DFT results

Compound & Space group & Theory & B_0 [GPa] \\
\hline
La5 Mg6 Sr1 & Immm & r2SCAN & 31 \\
Mn1 Ta2 Te4 & C2/m & r2SCAN & 64 \\
C1 N1 P2 Zr4 & P-3m1 & r2SCAN & 184 \\
CaLaSeS & R3m & r2SCAN+rVV10 & 68 \\
nickel(II) perrhenate & C2/m & r2SCAN+U+rVV10 & 22 \\
La1 Si3 V1 & P6_3/mmc & r2SCAN & 97 \\
strontium pyrosulfate & P-1 & r2SCAN & 13 \\
Co6 Mg1 Zr5 & Immm & r2SCAN & 129 \\